1. a single Ru adatom on one layer of pseudomorphic Co on Cu(100): RPBE (remark: the same calculation in r2SCAN+rVV10 missed its lab check on metal adatoms; the adatom is metastable, as it's lower once it enters or rearranges the surface; the added element's arrangement is assumed) adsorption energy relative to the free atom (negative = bound) -5.092 eV